Within r2SCAN+rVV10, the reaction LaCp3 → C15H14La* + H* (by C-H scission, on the surface's metal atoms; LaCp3 = tris(cyclopentadienyl)lanthanum) at a full inhibitor layer of aniline (bound by aniline → C6H6N* + ½ H2; 4.5 per nm²) on bare TiN(100) (1.78 nm² cell) (remark: not checked against measurements; its electronic state is in doubt; other bonds change too) is found to have an activation barrier (from the adsorbed state) of 2.95 eV.